Simulation summary

- rock-salt Al0.75Sc0.25N co-doped with 8.33 at.% Mg and 8.33 at.% Zr (cation basis), cell and ions relaxed to zero stress, single Al28Sc12Zr4Mg4N48 SQS cell: r2SCAN+rVV10 (remark: not checked against measurements) cell length a 4.251 angstrom